Calculated properties

With r2SCAN, we obtain for Hf₆CO (C2/m) an occupation n_5d per Hf atom of 2.9, an occupied Hf 5d band center relative to the Fermi level of -1.90 eV, an occupation n_2p per C atom of 3.3, an occupied C 2p band center relative to the Fermi level of -3.81 eV, an occupation n_2p per O atom of 4.8 and an occupied O 2p band center relative to the Fermi level of -7.57 eV.